Calculated properties

Compound; Symmetry; Method; Result
Hf8Cd2Al2N5; P3m1; r2SCAN; formation enthalpy -1.24 eV atom⁻¹
Ti3Au4N2; P-3m1; PBEsol; V/N 13.7 Å³/atom
Al2Si2O7; P43212; r2SCAN; total magnetic moment per atom 0.00 Bohr magnetons per atom
Ba6Mg2Sb2Te5; R-3m; r²SCAN+rVV10; formation enthalpy -1.72 eV atom⁻¹